DFT results

| crystal | symmetry | theory | result |
|---|---|---|---|
| Sn2Ni3La | P-62m | r²SCAN | real part of the dielectric function at 633 nm -1.9; imaginary part of the dielectric function at 633 nm 16 |
| SnPbK2Br6 | R3 | r²SCAN+rVV10 | band center ε_5s − E_VBM of occupied Sn states -5.32 eV; number of 5p electrons per tin atom in filled states 1.5; number of 4p electrons per bromine atom in filled states 5.5; band center ε_4p − E_VBM of occupied Br states -2.52 eV |
| Rb2NiBr4Cl2 | I4/mmm | r²SCAN+U+rVV10 | number of 3p electrons per chlorine atom in filled states 5.5; mean energy of the filled chlorine 3p states measured from the Fermi level -2.05 eV |
| Pt2RhNi2W | Pmc21 | r²SCAN | computed bandgap 0.00 eV |
| Y4Ca | I4/m | r²SCAN | B0 34 GPa |
| La5Ge3 | I4/mcm | r²SCAN | net magnetic moment μ 0.00 μ_B/atom |
| K4PbNp3O12 | Im-3m | r²SCAN | computed bandgap 1.65 eV |
| K2Hg3Br8 | C2/m | r²SCAN+rVV10 | electron effective mass mn* (density of states) 0.53 m₀; effective density of states in the conduction band at room temperature 9.8e+18 per cm³; splitting between the lowest and second-lowest conduction bands 0.74 eV; hole effective mass mh* 1.8 m₀; hole DOS effective mass 2.1 m₀; 300 K effective density of valence-band states NV 7.9e+19 per cm³ |
| Ho5S7 | C2/m | r²SCAN | width of the photon-energy range with hyperbolic dispersion 0.60 eV; average interband dielectric loss factor ε″ over the 800–2500 nm band 3.3 |
| C17H17FO2 | P-1 | r²SCAN+rVV10 | me* 5.70 m₀ |
| K2U2TiS6 | C2/m | HSE06 | computed smallest direct gap 0.74 eV |
| In2CuRh4Sc | P4/mmm | r²SCAN | absorption cross section per particle volume (C_abs/V) for a small sphere immersed in water, 400 to 700 nm 14 μm²/μm³; absorption cross section per particle volume (C_abs/V) for a small sphere immersed in water, 700 to 1350 nm 5.0 μm²/μm³ |
| YZn4 | I4/mmm | r²SCAN | real part of the dielectric function at 633 nm -9.2; imaginary part of the dielectric function at 633 nm 27 |
| Rb2Ce2NpS6 | C2/m | r²SCAN+rVV10 shifted to the HSE06 gap | computed absorption onset energy minus bandgap 0.03 eV; direct optical absorption onset E_onset at 10 μm⁻¹ 2.38 eV; α_dir(589 nm) 0.00 per μm; photovoltaic efficiency limit of a 0.5 μm film from direct optical transitions 10.1 % |
| YH2Cl | R-3m | HSE06 | computed bandgap 2.46 eV |
| spinel SnInCuS4 | Imma | r²SCAN | me* 0.43 m₀ |